{"formula": "reaction W((CH3)3CN)2(N(CH3)2)2(g) + 5 SiH2Cl2(g) → WSi2(s) + 2 CH3C(CH2)CH3(g) + 2 CH3NCH2(g) + 3 SiCl2(g) + 2 H2(g) + 4 HCl(g) + 2 NH3(g)", "xc": "rev-vdW-DF2", "remark": "this method missed its lab check, putting depositions too far uphill", "reaction energy from total electronic energies [eV]": 8.70, "Gibbs reaction energy at 200 °C, all gases at 1 bar each [eV]": 2.02, "Gibbs reaction energy at 300 °C, all gases at 1 bar each [eV]": 0.73, "Gibbs reaction energy at 400 °C, all gases at 1 bar each [eV]": -0.56}
{"formula": "reaction Co(acac)3(g) + 3 Al(CH3)2Cl(g) → CoAl(s) + 1/2 AlCl3(g) + 3/2 AlCl(g) + 21/4 C2H4(g) + 6 CO(g) + 9/2 CH4(g)", "case": "acac: acetylacetonate", "xc": "rev-vdW-DF2", "remark": "this method missed its lab check, putting depositions too far uphill", "reaction energy from total electronic energies [eV]": 10.34, "Gibbs reaction energy at 200 °C, all gases at 1 bar each [eV]": 0.07, "Gibbs reaction energy at 300 °C, all gases at 1 bar each [eV]": -1.87, "Gibbs reaction energy at 400 °C, all gases at 1 bar each [eV]": -3.78}
{"formula": "reaction Ti(C6H6)2(g) + 2 SiH3N(CH3)2(g) → TiSi2(s) + 2 C6H6(g) + 2 CH3NCH2(g) + 4 H2(g)", "xc": "optB88-vdW//rev-vdW-DF2", "remark": "this method missed its lab check, putting depositions too far uphill", "reaction energy from total electronic energies [eV]": 1.29, "Gibbs reaction energy at 200 °C, all gases at 1 bar each [eV]": -2.08, "Gibbs reaction energy at 300 °C, all gases at 1 bar each [eV]": -2.69, "Gibbs reaction energy at 400 °C, all gases at 1 bar each [eV]": -3.30}
{"formula": "reaction 2 Ir(EtCp)(cod)(g) + 9 Al(CH3)3(g) → Ir2Al9(s) + 57/2 C2H4(g) + 9/2 H2(g)", "case": "cod: 1,5-cyclooctadiene", "xc": "optB88-vdW//rev-vdW-DF2", "remark": "this method missed its lab check, putting depositions too far uphill", "reaction energy from total electronic energies [eV]": 12.73, "Gibbs reaction energy at 200 °C, all gases at 1 bar each [eV]": -2.37, "Gibbs reaction energy at 300 °C, all gases at 1 bar each [eV]": -5.21, "Gibbs reaction energy at 400 °C, all gases at 1 bar each [eV]": -8.00}
{"formula": "reaction 2 Al(C2H5)3(g) + 1/2 [RhCl3]2(g) → RhAl(s) + AlCl3(g) + 3 C2H4(g) + 3 C2H6(g)", "xc": "r2SCAN+rVV10//rev-vdW-DF2", "remark": "this method missed its lab check, putting depositions too far uphill", "reaction energy from total electronic energies [eV]": -6.57, "Gibbs reaction energy at 200 °C, all gases at 1 bar each [eV]": -9.26, "Gibbs reaction energy at 300 °C, all gases at 1 bar each [eV]": -9.78, "Gibbs reaction energy at 400 °C, all gases at 1 bar each [eV]": -10.29}
{"formula": "reaction Ir(acac)3(g) + SiH2Cl2(g) → IrSi(s) + 3/2 CH3CHCH2(g) + 3 CH2CO(g) + 3/2 C2H4(g) + 3/2 CO2(g) + 2 HCl(g)", "case": "acac: acetylacetonate", "xc": "optB88-vdW//rev-vdW-DF2", "remark": "this method missed its lab check, putting depositions too far uphill", "reaction energy from total electronic energies [eV]": 5.39, "Gibbs reaction energy at 200 °C, all gases at 1 bar each [eV]": -1.10, "Gibbs reaction energy at 300 °C, all gases at 1 bar each [eV]": -2.31, "Gibbs reaction energy at 400 °C, all gases at 1 bar each [eV]": -3.52}
{"formula": "reaction Ru(cod)(CO)3(g) → Ru(s) + 13/2 C(s) + 3/2 CO2(g) + 3 CH4(g)", "case": "cod: 1,5-cyclooctadiene", "xc": "r2SCAN+rVV10//rev-vdW-DF2", "remark": "this method missed its lab check, putting depositions too far uphill", "reaction energy from total electronic energies [eV]": -4.63, "Gibbs reaction energy at 200 °C, all gases at 1 bar each [eV]": -6.88, "Gibbs reaction energy at 300 °C, all gases at 1 bar each [eV]": -7.31, "Gibbs reaction energy at 400 °C, all gases at 1 bar each [eV]": -7.72}
{"formula": "the reaction Rh(CH2CHCHCH2)Cp(g) + 18 H2O(g) → Rh(s) + 9 CO2(g) + 47/2 H2(g)", "xc": "optB88-vdW//rev-vdW-DF2", "remark": "this method missed its lab check, putting depositions too far uphill", "reaction energy from total electronic energies [eV]": 5.95, "Gibbs reaction energy at 200 °C, all gases at 1 bar each [eV]": -4.85, "Gibbs reaction energy at 300 °C, all gases at 1 bar each [eV]": -6.26, "Gibbs reaction energy at 400 °C, all gases at 1 bar each [eV]": -7.72}